HISS predicts that an O interstitial complexed with interstitial H (O_i–H_i) in m-hafnium oxide (total magnetic moment 1 μB for q = -2 and 0 μB for q = -3, metastable configuration at q = -3) (remark: one charge is never the lowest (negative U); the pair isn't bound at some charges; such values missed their lab check) has an E_abs for electron photoemission to the conduction band from q = -3 (vertical) of 5.31 eV.
r2SCAN predicts that Pd replacing Ti (Pd_Ti) in tetragonal strontium titanate (No. 140) (total spin moment of 0 μB in the 0 charge state and 1 μB in the -1 charge state) (remark: depends on the cell's size; may include a distortion of the host itself; such energies were too low in their lab check) has an E_abs for electron photoemission to the conduction band from q = -1 (vertical) of 1.55 eV and a vertical PL energy, valence band hole captured by the defect at q = -1 of 0.76 eV.
r2SCAN gives N replacing O (N_O) in baddeleyite (zirconia) (O sublattice position coordinated by 3 Zr atoms, mean separation 2.09 Å, total spin magnetization 1 μB (charge state +4), 0 μB (charge state +3), metastable state of the +4 defect) (remark: it has rearranged away from the named sites; one charge is never the lowest (negative U); the spin is unsure; the host also self-traps holes; such energies were too low in their lab check) a vertical optical transition energy for hole ionization at q = +4 of 1.90 eV.
DD-r2SCAN predicts that interstitial Ta (Ta_i) in sapphire (alumina) (total magnetic moment 1 μB for q = 0 and 2 μB for q = -1, metastable configuration at q = 0) (remark: one charge is never the lowest (negative U); the spin is unsure; such values missed their lab check) has an E_abs for electron photoemission to the conduction band from q = -1 (vertical) of 4.06 eV and a vertical PL energy, valence band hole captured by the defect at q = -1 of 6.09 eV.
HISS predicts that a C interstitial complexed with S replacing C (C_i–S_C) in 4H-silicon carbide (C_h site, net magnetic moment 0 μB when the charge is 0 and 1 μB when it is -1) (remark: it has rearranged away from the named sites; such values missed their lab check) has an E_abs for electron photoemission to the conduction band from q = -1 (vertical) of 0.81 eV and a vertical PL energy, valence band hole captured by the defect at q = -1 of 2.87 eV.
HSE06 gives Co replacing Y (Co_Y) in cubic yttrium oxide (Y sublattice position coordinated by 6 O atoms, mean separation 2.28 Å, total spin magnetization 3 μB (charge state -1), 2 μB (charge state -2), metastable state of the -1 defect) (remark: such energies were too low in their lab check) an E_abs for electron photoemission to the conduction band from q = -2 (vertical) of 2.19 eV.
r2SCAN gives an O interstitial (O_i) in hexagonal lanthanum oxide (total spin moment of 1 μB in the +1 charge state and 0 μB in the 0 charge state) (remark: one charge is never the lowest (negative U); one charge would lose its carrier to a band; the host also self-traps holes; such energies were too low in their lab check) a vertical optical transition energy for hole ionization at q = +1 of 0.74 eV.
HISS predicts that Ga replacing Ti (Ga_Ti) in rutile (titanium dioxide) (total spin moment of 1 μB in the 0 charge state and 0 μB in the -1 charge state) (remark: depends on the cell's size; the host also self-traps holes; such values missed their lab check) has a vertical optical transition energy for hole ionization at q = 0 of 2.44 eV.
HISS predicts that Ti on Hf's site in HfZrO4 (Pc) (net spin 1 μB at charge +1 and 0 μB at charge 0) (remark: the same atoms are lower as another defect; the host also self-traps holes; such values missed their lab check) has a vertical optical transition energy for hole ionization at q = +1 of 2.50 eV.
DD-r2SCAN predicts that a vacant O site complexed with Ga replacing Zn (Va_O–Ga_Zn) in wurtzite zinc oxide (total magnetic moment 0 μB for q = +3 and 1 μB for q = +2, metastable configuration at q = +3) (remark: one charge is never the lowest (negative U); the pair isn't bound at some charges; such values missed their lab check) has an E_abs for electron photoemission to the conduction band from q = +2 (vertical) of 3.12 eV and a vertical PL energy, valence band hole captured by the defect at q = +2 of 0.23 eV.
HISS gives N on O's site in rhombohedral LaAlO3 (R-3c) (net spin 1 μB at charge +2 and 2 μB at charge +1, in a metastable form at charge +1) (remark: one charge is never the lowest (negative U); such values missed their lab check) an E_abs for electron photoemission to the conduction band from q = +1 (vertical) of 2.50 eV and a vertical PL energy, valence band hole captured by the defect at q = +1 of 3.66 eV.
HSE06 gives N replacing O complexed with Mg replacing Zn (N_O–Mg_Zn) in IGZO (No. 10) (cation-ordered structure, O site coordinated by 2 Ga + 2 Zn (mean distance 2.03 Å), total magnetic moment 1 μB for q = 0 and 0 μB for q = -1) (remark: the pair isn't bound at some charges; such energies were too low in their lab check) an E_abs for electron photoemission to the conduction band from q = -1 (vertical) of 2.12 eV and a vertical PL energy, valence band hole captured by the defect at q = -1 of 0.90 eV.
r2SCAN predicts that interstitial H complexed with a vacant Ga site (H_i–Va_Ga) in β-gallium oxide (No. 12) (Ga sublattice position coordinated by 4 O atoms, mean separation 1.84 Å, total spin magnetization 1 μB (charge state +1), 2 μB (charge state 0), metastable state of the +1 defect) (remark: may be a broken-symmetry spin state; one charge is never the lowest (negative U); the spin is unsure; the host also self-traps holes; such energies were too low in their lab check) has a vertical optical transition energy for hole ionization at q = +1 of 1.05 eV.
r2SCAN gives N on As's site next to interstitial H in zinc-blende GaAs (F-43m) (net spin 0 μB at charge +1 and 1 μB at charge 0) (remark: such energies were too low in their lab check) an E_abs for electron photoemission to the conduction band from q = 0 (vertical) of 0.64 eV and a vertical PL energy, valence band hole captured by the defect at q = 0 of 0.32 eV.
DD-r2SCAN gives a vacant O site complexed with Mg replacing In (Va_O–Mg_In) in cubic indium oxide (In sublattice position coordinated by 6 O atoms, mean separation 2.19 Å, total spin magnetization 1 μB (charge state +2), 0 μB (charge state +1), metastable state of the +1 defect) (remark: the host also self-traps holes; such values missed their lab check) a vertical optical transition energy for hole ionization at q = +2 of 2.17 eV.